First-principles data

We ran PET-OMat-S (machine-learned potential) on CuMnSb (I-4m2) (+2% uniaxial strain along [001], other dimensions held) and found that its ΔE vs. the undeformed cell is 2.162 meV/atom and its uniaxial normal stress (compression negative) is 1.774 GPa.